surface reaction AlH(CH3)2(a) → Al(CH3)2(a) + H(a) on the Al termination of Al3Ta(110) in the presence of 17.2 preadsorbed Al atoms per nm², surface cell area 1.4 nm²
functional: rev-vdW-DF2
aluminum-hydrogen distance in the activated complex (bond being broken): 2.58 angstrom
abs(ν_imag) at the TS, rigid slab: 130 cm^-1
Q_ads^TS (Bader, net): -0.59 e
zero-point energy contribution to the forward activation barrier: -0.05 eV